## magnesium mercury telluride MgHg₂Te₃ [Cc]
r²SCAN results
crystallographic density D_x: 6.41 g/cc
energy above the lowest-energy combination of other phases: 13 meV per atom
E_coh: 2.05 eV atom⁻¹